Calculated properties

[G0W0@ωB97X-D3(BJ)//ωB97X-D3(BJ)] gaseous TeOCl2, name: dichlorooxotellurium (remark: not checked against measurements): ionization energy of occupied level 8, counted from the highest, degenerate levels grouped = 15.0 eV, ionization energy of occupied level 9, counted from the highest, degenerate levels grouped = 20.1 eV, ionization energy of occupied level 10, counted from the highest, degenerate levels grouped = 25.6 eV, ionization energy of occupied level 11, counted from the highest, degenerate levels grouped = 26.3 eV, ionization energy of occupied level 12, counted from the highest, degenerate levels grouped = 29.5 eV
[G0W0@ωB97X-D3(BJ)//ωB97X-D3(BJ)] gaseous ZnMe(NSi2H6), name: (disilylamido)(methyl)zinc (remark: not checked against measurements): ionization energy of occupied level 8, counted from the highest, degenerate levels grouped = 13.8 eV, ionization energy of occupied level 9, counted from the highest, degenerate levels grouped = 14.0 eV, ionization energy of occupied level 10, counted from the highest, degenerate levels grouped = 16.4 eV, ionization energy of occupied level 11, counted from the highest, degenerate levels grouped = 17.2 eV, ionization energy of occupied level 12, counted from the highest, degenerate levels grouped = 17.3 eV, ionization energy of occupied level 13, counted from the highest, degenerate levels grouped = 17.6 eV
[G0W0@ωB97X-D3(BJ)//ωB97X-D3(BJ)] gaseous TeH(SiMe3), name: hydrido(trimethylsilyl)tellurium (remark: not checked against measurements): ionization energy of occupied level 8, counted from the highest, degenerate levels grouped = 15.7 eV, ionization energy of occupied level 9, counted from the highest, degenerate levels grouped = 19.3 eV, ionization energy of occupied level 10, counted from the highest, degenerate levels grouped = 22.3 eV, ionization energy of occupied level 11, counted from the highest, degenerate levels grouped = 23.2 eV